Calculated properties

Formula & Symmetry & Case & Theory & Remark & Conduction band minimum below the vacuum level [eV] \\
\hline
tin platinum selenide SnPtSe4 & C2/m & sheet, thickness of 2 layers & rev-vdW-DF2 & - & 5.05 \\
perovskite SrIrO3 (001) surface & - & slab thickness = 11.0 Å & HSE06 & - & 4.92 \\
K2PdF3Br (010) surface & Amm2 & slab thickness = 19.8 Å & r2SCAN+D3(BJ) & - & 3.91 \\
WSSe & Pmma & sheet, thickness of 4 layers & HSE12s & - & 3.87 \\
sodium thallium oxide NaTlO2 & I4_1/amd & (101) surface plane, slab thickness = 8.5 Å & WC & - & 3.36 \\
KPF6 & R-3 & (11-20) surface, 3.7 Å film & GAM & - & 1.48 \\
ordered InP0.2As0.4Sb0.4 (100) surface & Imm2 & slab thickness = 6.6 Å & HISS+SOC & - & 4.36 \\
Mn2GeI6 & - & sheet & r2SCAN+rVV10 & - & 3.49 \\
NiO2 & - & F substituting for O in a sheet, 1 in 24 & r²SCAN & doubtful & 7.26 \\
GaAl4P4As & Cm & (010) surface, 7.8 Å film & HSE06 & - & 4.08 \\
Cs2In2As2O & C2/m & (110) surface, 12.1 Å film & MS-PBEl & - & 2.00 \\
yttrium fluoride YF3 & P-3c1 & (0001) surface plane, slab thickness = 10.4 Å & HISS+SOC & - & 0.96 \\
GaMoO4F & P4/nmm & (100) surface, 6.8 Å film & HSE06 & - & 4.29 \\
Rb2TeCl6 (101) surface & I4/m & slab thickness = 11.8 Å & LDA & - & 3.75 \\
Sn4GeS5Se5 & - & neutral S vacancy (site 2 of 5) in a sheet, 30-atom cell & PBEsol & doubtful & 5.22 \\
Ba2Zn2PAsO & Cm & (010) surface, 8.1 Å film & GAM & - & 2.75 \\
Sb2SSeTe & Cm & sheet, 1L & SCAN+rVV10 & doubtful & 4.94 \\
rubidium nickel sulfide Rb2NiS2 & Immm & (100) surface plane, slab thickness = 10.3 Å & EV93 & - & 1.73 \\
rubidium vanadium selenide Rb2VSe5 & C2 & (001) surface plane, slab thickness = 14.8 Å & r2SCAN+rVV10 & not the ground state & 4.15 \\
HgInPSe & R3m & (11-20) surface, 8.4 Å film & WC & - & 4.13 \\
lithium manganese fluoride LiMnF4 & P2_1/c & (010) surface plane, slab thickness = 11.6 Å & LDA+U & - & 5.98 \\
europium iodide EuI2 & Pnma & (001) surface plane, slab thickness = 8.2 Å & PBEsol & - & 3.19 \\
PbBrI (010) surface & Pnma & slab thickness = 11.2 Å & r²SCAN & - & 3.79 \\
Nb4GeSe8 (001) surface & F-43m & slab thickness = 5.2 Å & HSE12 & - & 4.89 \\